Calculated properties

Formula & Space group & Case & Theory & Remark & Result \\
\hline
willemite-II Si3N4 & I-43d & - & PBE & doubtful: it includes the strain energy of another functional's geometry & total energy with respect to the P63/m structure 97.08 meV/atom \\
CoAg$_2$Cu & P$\bar{6}$m2, #187 & - & EAM (force field) & - & volume 15 Å³ per atom \\
MgIn$_3$ & Cmmm, #65 & - & PBE+D3(BJ) & - & calculated energy gap 0.0 eV \\
ordered Al$_{0.5}$Ga$_{0.5}$P & P$\bar{4}$m2, #115 & - & SevenNet-l3i5 (machine-learned potential) & - & G$_{Hill}$ 40.65 GPa; VRH-averaged elastic modulus E 104.3 GPa; elastic modulus C$_{11}$ 143.5 GPa; elastic modulus C$_{12}$ 33.71 GPa; elastic modulus C$_{13}$ 62.53 GPa; elastic modulus C$_{33}$ 114.9 GPa \\
L11 PtCu & - & +2% axial strain along [0001] at fixed cross-section & PBE & - & electronic density of states near the Fermi level (within about 0.2 eV) 0.435 states/eV per atom; mean Fermi speed 7.400 10⁵ m/s; strain energy E$_s$ 4.734 meV/atom; tension-positive uniaxial stress 5.636 GPa \\
ZrTiS4 & P-3m1 & - & PBE+D3(BJ) & doubtful: the gap is so narrow that the bands may be crossed or inverted & calculated smallest valence-to-conduction band gap at the same k-point 0.310 eV \\
TiSi$_3$O$_8$ & Immm, #71 & - & PBE & doubtful: it includes the strain energy of another functional's geometry & E$_f$ -2.6 eV atom⁻¹ \\
polar orthorhombic hafnium(IV) oxide & Pca2$_1$, #29 & under biaxial strain of -1% in the (001) plane & PBEsol & doubtful & strain energy E$_s$ 3.663 meV/atom \\